crystal & symmetry & case & theory & outward displacement of the outermost Y atoms relative to the slab centre [Å] \\
\hline
YNi2Si & Pnma & (101) surface, ending in Y over Y and Si & DFT-r2SCAN & -0.07 \\